{"formula": "Bi₂O₂Se", "sg": "I4/mmm, No. 139", "xc": "PET-MAD-S 1.6 (machine-learned potential)", "bulk modulus B_0 [GPa]": 82}
{"formula": "Nb₃Ta₂TiN₆", "sg": "P3m1, No. 156", "xc": "PET-MAD-S 1.6 (machine-learned potential)", "bulk modulus B_0 [GPa]": 262}
{"formula": "simple cubic Ge", "measured": "Ge (4-coordinated, Fd-3m): bulk modulus = 75 GPa", "xc": "DFT-PBEsol", "bulk modulus B_0 [GPa]": 79}
{"formula": "Au₂SbBi", "sg": "P4/mmm, No. 123", "xc": "rev-vdW-DF2", "bulk modulus B_0 [GPa]": 78}
{"formula": "SiGe", "sg": "Cm, No. 8", "xc": "DFT-PBEsol", "bulk modulus B_0 [GPa]": 82}
{"formula": "Mg₃NH₃", "sg": "Pm-3m, No. 221", "xc": "DFT-PBEsol", "bulk modulus B_0 [GPa]": 86}
{"formula": "Ga4Al2P5Sb", "sg": "Cm", "xc": "MACE-MPA-0 (machine-learned potential)", "bulk modulus B_0 [GPa]": 79}
{"formula": "As₂Se₅", "sg": "Fdd2, No. 43", "xc": "PET-OMAD-S (machine-learned potential)", "bulk modulus B_0 [GPa]": 6}
{"formula": "CsCl-type AlRh", "xc": "DFT-PBEsol", "bulk modulus B_0 [GPa]": 213}
{"formula": "InYO₃", "sg": "R32, No. 155", "xc": "DFT-r2SCAN", "bulk modulus B_0 [GPa]": 161}
{"formula": "gamma′-Fe₄C", "sg": "Pm-3m, No. 221", "xc": "MACE-MPA-0 (machine-learned potential)", "bulk modulus B_0 [GPa]": 231}
{"formula": "TaGaCGe", "sg": "R3m, No. 160", "xc": "PET-OMAD-S (machine-learned potential)", "bulk modulus B_0 [GPa]": 121}
{"formula": "NaCu3O2", "sg": "R-3m", "xc": "MACE-MPA-0 (machine-learned potential)", "bulk modulus B_0 [GPa]": 71}
{"formula": "Zn₄Ni", "sg": "Im-3m, No. 229", "xc": "PET-OMat-S (machine-learned potential)", "bulk modulus B_0 [GPa]": 69}
{"formula": "Hf5SiN8", "sg": "F-43m", "xc": "PET-OMAD-S (machine-learned potential)", "bulk modulus B_0 [GPa]": 228}
{"formula": "ZnLi₃", "sg": "Fm-3m, No. 225", "xc": "PET-OMat-S (machine-learned potential)", "bulk modulus B_0 [GPa]": 22}